Simulation summary

| crystal | case | method | remark | result |
|---|---|---|---|---|
| Al(C<sub>2</sub>H<sub>5</sub>)<sub>3</sub>* → Al(C<sub>2</sub>H<sub>5</sub>)<sub>2</sub>* + C<sub>2</sub>H<sub>5</sub>* on Ti-precovered, Al-terminated Al<sub>3</sub>Ti(110) (17.9 Ti/nm²) | supercell area of 1.4 nm² | rev-vdW-DF2 | this method missed its lab check on clean surfaces' barriers; the program warned about an electronic state; an adsorbed state may be short-lived; it may split as it lands; no saddle, and the path may rise further | ΔE<sub>max</sub> of the proposed path vs. adsorbed reactant 0.03 eV |
| O transfer from adsorbed MoO<sub>2</sub>Br<sub>2</sub> to the Mo/Si-terminated tetragonal MoSi<sub>2</sub>(110) surface to give MoOBr<sub>2</sub>* and O* | - | RPBE//rev-vdW-DF2 | it probably has a faster way to split; no saddle, as the path falls straight to the products | ΔE<sub>max</sub> of the proposed path vs. adsorbed reactant 0.24 eV; energy of the highest point on the proposed path relative to the gas-phase reactant -1.91 eV |
| SiF<sub>2</sub>CH<sub>3</sub>(a) → SiFCH<sub>3</sub>(a) + F(a) on the Si-terminated (112) face of the tetragonal polymorph of WSi<sub>2</sub> | - | RPBE//rev-vdW-DF2 | the surface itself rearranges; the barrier may be far too high, as the top wasn't joined to the reactant; no saddle, as the path falls straight to the products | ΔE<sub>max</sub> of the proposed path vs. adsorbed reactant 0.71 eV |
| the reaction SiHBr* → SiH* + Br* on Mo(321) | - | optB88-vdW//rev-vdW-DF2 | the same calculation in rev-vdW-DF2 missed its lab check; no saddle, as the path falls straight to the products | ΔE<sub>max</sub> of the proposed path vs. adsorbed reactant 0.09 eV |